DFT results

1. K2ZnGeCl6 (space group R3): DFT (r2SCAN) lowest optical-branch frequency at the BZ center (negative for an imaginary mode) 32.70 cm^-1
2. VHf2S3Se3 (space group P3m1, no. 156): r2SCAN+rVV10 lowest optical-branch frequency at the BZ center (negative for an imaginary mode) -62.58 cm^-1